a hydrogen adatom on copper (100) was studied in GGA-PBEsol (remark: the same calculation in r2SCAN+rVV10 missed its lab check on barriers), where its lowest hopping diffusion barrier equals 0.170 eV.